First-principles data

In2Ga3As3Sb2 [Cm], Te incorporated on the As sublattice (site 1 of 3), 1 in 9; HSE06 (remark: doubtful: it includes the strain energy of another functional's geometry); substitution energy: 0.8 eV
CaIr2Sn2 [P4/nmm], (110) surface, 4.4 Å film; r2SCAN; theoretical band gap: 0.0 eV
magnesium scandium tin silicide (Mg2Sc4Sn3Si) [Amm2]; r2SCAN; reflectance at 589 nm: 51.53 %; refractive index at 589 nm: 3.082; extinction coefficient at 589 nm: 2.962; refractive index at 193 nm: 1.146; extinction coefficient at 193 nm: 2.478
In7P3As4 [R3m], neutral In-site vacancy (site 2 of 7), 42-atom cell, from the pure elements; MACE-MPA-0 (machine-learned potential); defect formation energy: 2.5 eV
AgInSeTe [R3m], As substituting for Te, 1 in 7; r2SCAN; density of states within about 0.4 eV of the Fermi level: 0.253 states/eV per atom
intermetallic RuRh4Pt4 (100) surface [I4/mmm], 16.3 Å film; HSE06; theoretical band gap: 0.0 eV
Mn4Co8Al2SnSi [C2/m]; PBEsol; energy of formation: -0.3 eV per atom
HfGe5N8 [R-3m], O incorporated on the N sublattice (next to 4 Ge), 1 in 16; HSE06 (remark: doubtful: it includes the strain energy of another functional's geometry); substitution energy: -1.0 eV
yttrium zirconium antimonide (Y5ZrSb6) [C2/m]; HSE06; theoretical band gap: 0.0 eV
cesium gold hydride (CsAuH3) [I4/mmm], (100) face, 12.5 Å film; HSE06; surface energy: 0.1 J/m²
ordered Hf0.5Ti0.5N [C2/m]; PET-OMat-S (machine-learned potential); bulk modulus: 245 GPa
WCl2Br2 [Immm], neutral W on the Br site (site 1 of 2), 30-atom cell; B3LYP; net spin moment of the cell: 1.003 μB; largest spin moment on one atom: 0.887 μB